compound, space group, system, method, remark, result
wurtzite AlN with Zn on 8.33% of the cation sites and O on 8.33% of the anion sites, -, "stress-free, one quasi-random Al44Zn4N44O4 cell, single domain", r2SCAN+rVV10, this method missed its lab check, "piezoelectric constant d33 5.2 pm/V; piezoelectric constant d31 -2.1 pm/V; piezoelectric constant d15 -2.9 pm/V; piezoelectric constant d33,f of a clamped film (along c) 3.92 pm/V"
"one Sb atom in W(110) (substitutional site, top surface layer)", -, -, BEEF-vdW on rescaled rev-vdW-DF2 geometries, the same calculation in rev-vdW-DF2 missed its lab check on pure metals, "substitution energy (Sb taken from gaseous SbH3 minus 3/2 H2, W returned to solid W) -2.70 eV; segregation energy (from the like site 4.4 Å deep, negative if this site is favored) -3.54 eV"
fluorite-type platinum dialuminide, -, relaxed using the r2SCAN functional, r2SCAN + SOC + Boltzmann transport with a constant mean free path, the same calculation in r2SCAN missed its lab check, ordinary weak-field Hall coefficient at 295 K (negative if electron-like) 0.559 ×10⁻¹⁰ m³/C
"initially bare TiN(100), then modified (N replaced by O: 1.4 per nm²)", -, "recoil ejection of TiO from the surface, kick along the outward normal to the group TiO as a whole with ligands that it shared with its neighbours, which has 4 Ti-N and 4 O-Ti bonds to the surface and whose Ti lies 0.20 Å below the highest atom, 0.71 nm² cell at 0 K, one trajectory after a recoil of 11.17 eV", r2SCAN molecular dynamics, -, gain in potential energy (at 109.96 fs) 9.25 eV; gain in potential energy (at 139.62 fs) 8.90 eV
MgCl2 bulk, R-3m, etch reaction MgCl2(s) + 2 PEt3(g) → MgCl2(PEt3)2(g), RPBE//r2SCAN+rVV10, only r2SCAN+rVV10 has a lab check's verdict, overall reaction energy per atom removed 0.07 eV
reaction Rh(acac)(cod)* → Rh(cyclo[CH2CH2CHCHCH2CHCHCH])(acac)* + H* on Rh(111) precovered with 2.5 CH3 per nm², -, "1.57 nm² cell, acac: acetylacetonate, cod: 1,5-cyclooctadiene", optB88-vdW//rev-vdW-DF2, "the same calculation in rev-vdW-DF2 missed its lab check on clean surfaces' barriers; the layer rearranges into a higher form than its reference, and a lower one may exist; the search may have missed a lower arrangement of the layer", activation barrier from the adsorbed reactant 1.05 eV
Lu-doped monoclinic HfO2 (P21/c) with Lu on 12.5% of cation sites and charge-compensating vacancies on 3.12% of O sites, -, "stress-free, Hf28Lu4O62 SQS supercell, one configuration", r2SCAN+rVV10, not checked against measurements, mean optical permittivity 4.44
alpha-moly disilicide, -, Sc dopant on a Mo site, RPBE, not checked against measurements, relaxation volume 7.2 Å³; slope of the formation energy with tensile biaxial strain in the (001) plane -88 meV/%; slope of the formation energy with tensile strain under uniaxial stress along [100] -33 meV/%